First-principles data

compound, symmetry, case, functional, remark, result
monoclinic RbScAl₄CTeSe₅, Cm, B replacing C, the study of a defect in HSE06 (with r2SCAN+rVV10's lattice and size correction), -, "HSE06 donor ionization energy 1.87 eV; HSE06 acceptor ionisation energy of the defect, measured from the top of the valence band 0.45 eV; deepest defect energy level above the VBM or below the CBM, whichever is closer (DFT-HSE06) 0.45 eV"
Nb2MnFeRuSi, P21/m, -, DFT (r2SCAN), -, net spin moment 0.00 μB per atom
orthorhombic Li₃SbSe₄, Pmn2₁, -, r2SCAN+rVV10, -, mass per unit volume 3.80 g/cm³; energy above the convex hull of competing phases 12 meV/atom; E_coh per atom 3.18 eV per atom
Ti2Cu2GeSi, P4/nmm, -, DFT (r2SCAN), −0.45 eV on another face, H adsorption energy (r2SCAN) -0.08 eV
cubic Ag₃ThO₄, Pm3̄n, -, DFT (r2SCAN), -, atomic volume 14.3 Å^3/atom
Hg2CdTeSe2, Cmc21, (310) surface, r2SCAN+rVV10, -, surface energy 0.29 J m-2
cubic Ra₂CeRuO₆(111), Fm3̄m, on: cation, DFT (r2SCAN), -, Ead of OH on a metal(loid) cation -1.52 eV
tetragonal Ru₂NbGe, I4/mmm, -, DFT (r2SCAN), -, net spin moment 0.00 μB per atom